In the lab, YZn (Pm-3m) shows a resistivity of 30 μΩ cm (β' (ordered beta-brass type), single crystal, 298 K, approximate value). Calculations on B2 YZn (space group Pm-3m) with DFT (r2SCAN) yield a resistivity at 300 K of 40.1 μΩ cm.
In the lab, unstrained ZnSe (F-43m) shows a band gap of 2.7 eV (bulk). With DFT (PBE), we obtain for ZnSe (-1% biaxial strain in the (001) plane) a theoretical smallest direct gap of 1.152 eV.
Calculations on CdI2 (space group R-3m) with PBE+D3(BJ) (remark: doubtful) yield a lattice thermal conductivity along the c axis at 300 K of 0.468 W/(m K).
Calculations on trigonal TiTa2C3 (space group P-3m1) (on the lattice of ZrTa2C3) with DFT (PBEsol) yield a resistivity times mean free path, ρλ (along c) of 9.151 10⁻¹⁶ Ω m².